Computed values

| formula | system | theory | result |
|---|---|---|---|
| gaseous RhCl2(NH2)⁺ | doublet, cation of: amidodichlororhodium | ωB97X-D3(BJ) | energy of zero-point vibrations 0.789 eV; lowest harmonic vibrational frequency 75 1/cm; largest harmonic wavenumber 3585 1/cm |
| gaseous Cu(nacnac)(CO)⁺ | doublet, cation of: carbonyl(N,N'-dimethyl-2,4-pentanediiminato)copper | ωB97X-D3(BJ) | energy of zero-point vibrations 5.487 eV |
| gaseous n-C3F7OCH3 | name: heptafluoropropyl methyl ether | ωB97X-D3(BJ) | energy of zero-point vibrations 2.257 eV |
| gaseous AlF2I⁻ | doublet, anion of: difluoroiodoaluminium | ωB97X-D3(BJ) | energy of zero-point vibrations 0.142 eV |
| gaseous PdCl2(PMe3)⁺ | doublet, cation of: dichloro(trimethylphosphine)palladium | ωB97X-D3(BJ) | energy of zero-point vibrations 3.234 eV |
| gaseous Al(iPr) | name: isopropylaluminium | ωB97X-D3(BJ) | energy of zero-point vibrations 2.502 eV |
| gaseous Cd(OH)⁻ | singlet, anion of: hydroxocadmium | ωB97X-D3(BJ) | energy of zero-point vibrations 0.288 eV |
| gaseous Ti(SH)3⁺ | singlet, cation of: tris(sulfanyl)titanium | ωB97X-D3(BJ) | energy of zero-point vibrations 0.742 eV; lowest harmonic vibrational frequency 45 1/cm; largest harmonic wavenumber 2670 1/cm |